Simulation summary

B1 magnesium oxide, Li_Mg–Li_Mg pair, charge -1, spin 1/2, about C2v symmetry, nucleus: Mg with 6 O at 2.04 to 2.13 Å, 2.1 Å from the atom with the most spin, mean of 2 alike by r2SCAN on HSE06 geometries (remark: HSE06, which gave the structure, may spread the hole too far; the sign means little, as η is near 1) → ²⁵Mg quadrupolar coupling constant CQ 0.70 MHz
beta-silicon nitride (P6_3/m), Mg_Si–Ti_Si pair, charge -1, spin 1/2, about C1 symmetry, nucleus: Mg with 4 N at 1.93 to 2.02 Å, part of the defect, 2.02 Å from the atom with the most spin by hybrid DFT (HSE06) → ²⁵Mg quadrupolar coupling constant CQ 8.38 MHz, EFG asymmetry parameter η 0.75, spin-up minus spin-down electron count in the atom's Voronoi cell -0.001 electrons, s-projected spin magnetization within the atom's PAW sphere -0.001 electrons, p-projected spin magnetization within the atom's PAW sphere -0.002 electrons